Formula  Space group  Case  Method  Remark  Result
amorphous indium gallium oxide with an atomic In:Ga ratio of 1:1  -  metal with a share of the trapped electrons at interstitial H (charge -1; with two electrons trapped on metals)  LAK ΔSCF on r2SCAN geometries  not checked against measurements; a learned potential made the glass; some sites may ionize in a larger cell; most sites include a lasting rearrangement of the glass; most sites are probably less stable than at charge +1  1σ scatter in ΔEB(Ga 2p) over 6 sites where the atom is Ga 0.37 eV
clean Cu(111) surface  -  reaction Hf(NMe2)4 → C8H23HfN4* + H* (by C-H scission; Hf(NMe2)4 = tetrakis(dimethylamido)hafnium) at a full inhibitor layer of 1-hexyne (bound by BuCCH → C6H9* + ½ H2; 6.1 per nm²), 1.48 nm² surface unit cell, gas-phase pressure of 10 Pa  transition-state theory on rev-vdW-DF2//r2SCAN+rVV10  not checked against measurements; a surface atom is drawn up, over an unknown barrier; from a constrained structure, not a true saddle; with estimated vibrations  log10[k(250 °C)/s⁻¹] for the adsorbed precursor state reacting -35.4
the aqueous oxidation of the In-As bond of InCl2(H2O)-AsH2 (a cluster model of InAs) by Br2  -  3 further explicit waters, etchant at 1 mol/L, one-step oxidation  r2SCAN-D4/SMD//B3LYP-D4  this method missed its lab check; rough, as its top isn't a saddle; the metal has fewer neighbors than in many solids, so may react far more easily than its film; the metal may hold too few waters; ωB97M-V's barriers on metals are below measured ones  effective activation Gibbs energy at 25 °C (maximum rise above the lowest preceding minimum, reactants included) 13.0 kJ/mol; log10 of the Eyring rate constant per bond (s⁻¹) at 25 °C and 1 M etchant 10.5
Al(N(CH3)2)_ads → Al_ads + N(CH3)2_ads on Al3Ta(110) (Al termination)  -  -  r2SCAN+rVV10//rev-vdW-DF2  this method puts whole depositions too far uphill  reaction energy relative to isolated adsorbed species, without coadsorbate interactions -0.33 eV
amorphous In-Ga-Zn oxide (In:Ga:Zn = 10:1:1)  -  O atom (bonded to 3 In and 1 Ga; 2.92 Å from the defect) at an O vacancy holding one H (charge +1; as H on metal; the missing O was bonded to 4 In; nearest metals In at 2.0 Å, In at 2.3 Å, In at 2.6 Å, In at 2.7 Å and Ga at 3.4 Å)  r2SCAN  such values missed their lab check; a learned potential made the glass; the sign means little, as η is near 1  nuclear quadrupole coupling constant C_Q of ¹⁷O 0.56 MHz; quadrupole asymmetry parameter η 0.98
4H-SiC  P63mc, No. 186  Na atom occupying a Si lattice site (Na(Si)), 4H, Si(k) site, neutral charge state, 3 unpaired electrons, direction-averaged  r2SCAN + T-matrix and Boltzmann transport  this method missed its lab check; leaves out scattering by the defect's spin or reorientation; the change in the bonds probably reaches beyond the atoms calculated  300 K lattice thermal conductivity at a defect density of 1E17 cm-3 427 W m-1 K-1; κL at 300 K with 1 × 10¹⁸ defects/cm³ 410 W m-1 K-1; κL at 300 K with 1 × 10¹⁹ defects/cm³ 331 W m-1 K-1; κL at 300 K with 1 × 10²⁰ defects/cm³ 178 W m-1 K-1
Al/Rh-terminated RhAl(110) with adsorbed C2H4  -  -  rev-vdW-DF2  this method missed its lab check on binding energies  ΔG of adsorption at 200 °C and a pressure of 10 Pa, harmonic adsorbate model 0.08 eV; ΔG of adsorption at 300 °C and a pressure of 10 Pa, harmonic adsorbate model 0.32 eV; ΔG of adsorption at 400 °C and a pressure of 10 Pa, harmonic adsorbate model 0.55 eV
EtSH adsorbed on α-quartz SiO2(0001) with 9.7 geminal silanols per nm²  -  molecular adsorption, coverage 0.70 nm⁻²  RPA@PBEsol//r2SCAN+rVV10  the same calculation in CCSD(T)-corrected RPA+rSE missed its lab check  Ead (negative values indicate attraction to the surface) -0.26 eV
Ta  Im-3m  under a constant hydrostatic tension of 2 GPa, in tension along [100], other stresses relaxed, stress and strain counted from the hydrostatic state  r2SCAN  -  min. phonon freq. (15% tensile strain, small-supercell q-points, excl. Γ acoustic modes, imaginary if < 0) 1.32 THz
Al3Ti  I4/mmm  off-center F on Al's site, the 4d Al site, D022 structure  r2SCAN + defect scattering theory  not checked against measurements  direction-averaged residual resistivity per atomic percent in the dilute limit 23.3 μΩ cm per at.%; dilute-limit defect resistivity per at.% for current along a 21.8 μΩ cm per at.%; c-axis residual resistivity per atomic percent in the dilute limit 26.4 μΩ cm per at.%
zinc-blende GaSb  F-43m, No. 216  Te atom occupying a Sb lattice site (Te(Sb)), net charge +1 e  HSE06  -  Te self-force constant (same in all directions) 6.8 eV/Å²
porous low-k organosilicate glass (SiCOH) with two methyl groups per three Si atoms (simulated as Si27C18O45H54)  -  reaction Si-CH3 + H2 → Si-H + CH4 of one molecule with one Si-CH3 bond, unreacted molecule beside one 1.84 Å bond chosen for a low-energy saddle point, where the attacked Si has 3 O and 1 C neighbours and the leaving C has 3 H and 1 Si, its other bonds lying at 109°, 111° and 112° to this one  r2SCAN+rVV10  the glass is a bond-switching model  Si(attacked)–C(leaving) distance 1.84 Å; distance of the molecule's attacking hydrogen atom from the attacked silicon atom 4.49 Å; distance d(H–H) between the molecule's attacking atom and the atom being transferred 0.74 Å; internuclear distance r from the migrating H to the leaving-group C 3.56 Å
1T-HfTe2  P-3m1  r2SCAN structure  LAK + Boltzmann transport with a constant mean free path  the same calculation in r2SCAN missed its lab check; without dispersion, so weakly bound layers or chains may lie too far apart; its Fermi surface is small, so slight doping could change this greatly; it has a gap, or nearly one, in some functional, so may be no metal; the lattice has imaginary phonons at 295 K in one or more functionals; the mean Hall coefficient's sign depends on the scattering that is assumed; so anisotropic that a polycrystal's value can lie far from the mean  low-field Hall coefficient R0 for H ∥ a at T = 295 K -658 ×10⁻¹⁰ m³/C; 295 K low-field ordinary Hall coefficient (B along c, electrons negative, holes positive) 601 ×10⁻¹⁰ m³/C; ordinary Hall effect (OHE) coefficient averaged over orientations at 295 K (weak field, negative for electrons) -238 ×10⁻¹⁰ m³/C
reactant complex of the gas-phase insertion WH2Cp2 + SiH2 → WH(SiH3)Cp2  -  spin multiplicity 1  PW6B95-D3(BJ)//ωB97X-D3(BJ)  not checked against measurements  enthalpy at 298 K with respect to the infinitely separated reactants -111.1 kJ/mol
amorphous 3:1:2 indium-gallium-zinc oxide  -  O atom (bonded to 1 In and 3 Zn; 2.84 Å from the defect) at an O vacancy holding one H (charge +1; as H on metal; the missing O was bonded to 1 In, 1 Ga and 2 Zn; nearest metals Ga at 1.7 Å, In at 2.2 Å, Zn at 2.9 Å, Zn at 3.0 Å and Zn at 3.0 Å)  r2SCAN  such values missed their lab check; a learned potential made the glass; includes a lasting rearrangement of the glass  nuclear quadrupole coupling constant C_Q of ¹⁷O -3.30 MHz; quadrupole asymmetry parameter η 0.28
zinc-blende GaAs  F-43m, No. 216  O atom occupying an As lattice site (O(As)), neutral, off-center O, 1 unpaired electron, defect concentration 1×10²⁰ cm⁻³  HSE06 (partly with r2SCAN force constants) + T-matrix and Boltzmann transport  the same calculation in r2SCAN missed its lab check; leaves out scattering by the defect's spin or reorientation  kL (T = 300 K, boundary scattering length 20 nm) 5.43 W m-1 K-1; kL (T = 300 K, boundary scattering length 100 nm) 9.78 W m-1 K-1; kL (T = 300 K, boundary scattering length 1000 nm) 15.4 W m-1 K-1
the gas-phase dissociation GaCl2(OMe)⁻ → GaCl(OMe)⁻ + Cl  -  -  ωB97M-V//ωB97X-D3(BJ)  not checked against measurements  dissociation energy (T = 0 K) 2.99 eV
α-Al2O3  R-3c, No. 167  interstitial Mg atom (Mg(i))  r2SCAN  this charge state isn't settled  closest magnesium–oxygen distance, charge state +1 2.01 Å
single Ga dopant replacing a host atom 4.7 Å under the Al(111) surface  -  -  BEEF-vdW on rescaled rev-vdW-DF2 geometries  the same calculation in rev-vdW-DF2 missed its lab check on pure metals  E_form(Ga_Al) with respect to GaH3(g) − 3/2 H2(g) and solid Al -1.19 eV
bare C54 TiSi2(001) surface  -  HfCl4 adsorbed on a full inhibitor layer of acetylacetone (enol) (bound by Hacac → C5H7O2* + H*; 2.6 per nm²), less one molecule per cell,, surface cell area 1.57 nm²  r2SCAN+rVV10  not checked against measurements; the slab has a lower form  molecular adsorption energy, E(surface + molecule) − E(surface) − E(molecule) -3.01 eV
CH3C(ads) → CH2C(ads) + H(ads) on Si-terminated CoSi2(111)  -  -  optB88-vdW//rev-vdW-DF2  the same calculation in rev-vdW-DF2 missed its lab check  activation energy from the adsorbed reactant 0.93 eV
Si(100)-p(2×2) (clean, buckled dimers)  -  surface Si atom (bonded to H and 3 Si; 0.3 Å below the adsorbate-free surface's top heavy atom) beside reacted trisilylamine (split into H8NSi3 (on Si) and H (on Si)), 0.85 nm⁻² coverage  r2SCAN+rVV10  other products may be lower  bonded Si–H distance 1.49 Å; length of the shortest silicon–silicon bond 2.36 Å; upper end of the Si–Si bond-length range 2.41 Å
gas-phase dissociative attachment (e + Rh(CO)3 → CO + Rh(CO)2⁻)  -  -  PBE0-D3(BJ)//ωB97X-D3(BJ)  not checked against measurements  thermochemical onset at 0 K -0.56 eV
reaction MoCp(CO)2(NO)* + O* → Mo(cyclo[CCHCHCHCH])(CO)2(NO)* + OH* on Mo(111)  -  -  rev-vdW-DF2  further bonds break past the saddle  length of the breaking C-H bond in the transition state 1.40 Å; forming H-O bond distance at the TS 1.24 Å; ν_imag of the transition state (magnitude, slab frozen) 1355 cm⁻¹; net Bader charge of the adsorbate at the transition state -3.70 e; ZPE correction to the forward barrier -0.14 eV
gas-phase dissociation GaF3(OMe2)⁻ (in loosely held pieces) → GaF2(OMe2) + F⁻  -  -  ωB97M-V//ωB97X-D3(BJ)  not checked against measurements  dissociation energy (T = 0 K) 3.06 eV
Co/Si-terminated CoSi(100) with adsorbed SiC  -  -  rev-vdW-DF2  -  shortest C-Si distance (adsorbate C, surface Si) 1.80 Å; shortest C-Co distance (adsorbate C, surface Co) 2.10 Å; shortest Si-Co distance (adsorbate Si, surface Co) 2.25 Å; shortest bond from adsorbate Si to surface Si 2.70 Å; C–Si bond length in the adsorbate 1.86 Å
gaseous (3-dimethylaminopropyl)dimethylindium (InMe2(dmp))  -  In atom (bonded to 3 C and N), free gas-phase molecule  HSE06 ΔSCF on r2SCAN+rVV10 geometries  its lab check passed, but lacked some of these elements  indium 3d5/2 core-electron binding energy relative to that of In bonded to 3 C in an isolated In(CH₃)₃ molecule -1.33 eV
gas-phase ion-pair formation e⁻ + SiH2(OSiMe3) → SiH2⁻ + OSiMe3⁺ (rearranged) + e⁻  -  -  ωB97M-V//ωB97X-D3(BJ)  not checked against measurements  thermochemical onset at 0 K 9.33 eV
Y,Ga-codoped m-ZrO2 (P21/c), 3.12% Y and 3.12% Ga per cation site, compensating V_O on 1.56% of O sites  -  unstressed, disorder represented by a single Zr30YGaO63 quasirandom cell  HSE06 on r2SCAN+rVV10 geometries  not checked against measurements  ΔE relative to the polar Pca2_1 phase -56.8 meV per formula unit
amorphous InGaZnO4 cooled from the melt at 3 K/ps  -  In atom (with a share of the trapped electrons; neighbours O at 2.09, 2.18, 2.24 and 2.26 Å; nearest metal Zn at 2.82 Å; 4.88 Å from the defect) at interstitial H (charge -1; as a hydroxyl; nearest metals Ga at 2.4 Å, Ga at 2.5 Å, Zn at 2.5 Å, Ga at 2.8 Å and In at 2.8 Å)  r2SCAN  such values missed their lab check, which had only other elements; a learned potential made the glass; the structure isn't a minimum in HSE06; metals trap two of the electrons, and in HSE06 such forms are almost never as stable as charge +1; includes a lasting rearrangement of the glass  nuclear quadrupole interaction constant C_Q(¹¹⁵In) 141 MHz; quadrupole asymmetry parameter η 0.70
cubic Li2MgIn intermetallic  Fm-3m, No. 225  at the r2SCAN equilibrium geometry  LAK + Boltzmann transport with a constant mean free path  the same calculation in r2SCAN missed its lab check  apparent carrier density 1/(e·abs(⟨RH⟩)) at 295 K 5.27 ×10²² cm⁻³; Hall mobility per nm of mean free path at 295 K 1.02 cm2/V·s
C2H5SH* on an otherwise adsorbate-free Pd(111) facet  -  molecular adsorption, coverage 0.95 nm⁻²  vdW-DF2  the same calculation in r2SCAN+rVV10 missed its lab check  Ead (negative values indicate attraction to the surface) -0.92 eV